Calculated properties

GaAlCu$_3$Y$_2$ [Cm] by LDA → near-Fermi-level density of states (DOS, window half-width ≈ 0.4 eV) 0.554 states/eV per atom, energy of mixing ΔE$_{mix}$ (reference states: Y$_2$Cu$_3$Ga$_2$ and Y$_2$Cu$_3$Al$_2$, both in space group C2/m) 3.301 meV atom⁻¹
VTiC$_2$(11$\bar{2}$0) slab [P6$_3$/mmc], film 4.5 angstroms in thickness by HSEsol → WF 3.93 eV
ordered PtS$_{1.6}$Se$_{0.4}$ [P$\bar{3}$m1], As substituting for Se (AsSe), substituted fraction x = 1/6 by rVV10 → ΔE$_{sub}$ 0.47 eV
In$_4$Au$_3$ [C2/m], neutral Au vacancy (VAu) (next to 1 Au and 7 In), 28-atom supercell by r2SCAN → avg. 1NN radial relaxation around the defect (+ outward, − inward) -0.139 Å, largest displacement of a host atom 0.261 Å